Simulation summary

[LAK on r2SCAN geometries] indium zinc oxide (amorphous, 2 In per 1 Zn), In atom (bonded to 5 O and 1 H; to 6 O without the defect; 2.16 Å from the defect) at an O vacancy holding two H (charge 0; as two H on metals; the missing O was bonded to 4 In; nearest metals In at 2.1 Å, In at 2.3 Å, In at 2.4 Å, In at 2.8 Å and Zn at 3.7 Å) (remark: such values missed their lab check, which had only other elements; a learned potential made the glass; the sign means little, as η is near 1): C_Q (e²qQ/h) of ¹¹⁵In = -269 MHz
[B3LYP-D4/C-PCM with no outer waters] aqueous-phase [WOCl2(OH)2(H2O)]−, distorted octahedral, S = 1/2: bond length r(O-H) at the H bearing the most positive charge = 0.972 Å, zero-point energy (ZPE) = 146.8 kJ/mol, number of atoms directly bonded to the tungsten atom = 6
[HISS] near-interface O vacancy in Al2O3/Ge(001), in amorphous Al2O3, 6.0 Å from interface 1 (Al2O3 on the top Ge(001) surface), site bonded to 3 Al (remark: one site in one model; shallow levels aren't counted; includes a wider rearrangement of the stack; a lower structure may be missing): charge state of lowest formation energy over the whole Ge band gap = 2 e
[r2SCAN with semicore states] amorphous In-Ga oxide (In:Ga = 3:1), In atom (bonded to 6 O at 2.15 to 2.26 Å), defect-free, quenched sample 5 (remark: such values missed their lab check, which had only other elements; a learned potential made the glass): C_Q (e²qQ/h) of ¹¹⁵In = 121 MHz
[DD-r2SCAN] monoclinic HfO2 (P21/c), vacancy of Hf next to a vacancy of O, on the O site with 3 Hf neighbours at a mean 2.08 Å, net spin 0 μB at charge -2 and 1 μB at charge -3, in a metastable form at charge -2 (remark: the host also self-traps holes; such values missed their lab check): vertical emission energy for recombination of a valence band hole with the defect in charge state -3 = 4.12 eV, vertical photoionisation energy for hole release from charge state -2 = 6.54 eV
[optB88-vdW//rev-vdW-DF2] reaction Ir(cod)(Cp)* + O* → Ir(cyclo[CCH2CH2CHCHCH2CH2CH])(Cp)* + OH* on Ir(211) precovered with 7.7 O per nm², 1.82 nm² cell, cod: 1,5-cyclooctadiene (remark: the same calculation in rev-vdW-DF2 missed its lab check on clean surfaces' barriers): reaction barrier referenced to the separately adsorbed reactants = 1.00 eV
[HSE06 + one-dimensional multiphonon theory] ZB gallium arsenide, palladium dopant on a gallium site, total magnetization (μB): 2 for q = +1, 3 for q = 0 (remark: the spin is unsure; from an extrapolated curve; such values missed their lab check badly, and real capture can be far faster): σp (direct multiphonon, 300 K, q = 0) = 4.7e-14 cm², σp (direct multiphonon, 150 K, q = 0) = 7.7e-14 cm², σp (direct multiphonon, 450 K, q = 0) = 3.3e-14 cm², hole capture coefficient Cp at 300 K by direct multiphonon capture, initial charge state 0 = 7.2e-07 cm³/s, apparent activation energy Eσ for hole capture at charge 0, from the cross-section near 300 K = -0.02 eV
[HSE06 on r2SCAN+rVV10 geometries] (Ca, Si)-codoped w-Al0.67Sc0.33N with Ca on 2.08% and Si on 2.08% of cation sites, fully relaxed Al30Sc16SiCaN48 supercell, one special quasi-random structure (remark: this method missed its lab check): computed band gap (counting any defect levels) = 4.68 eV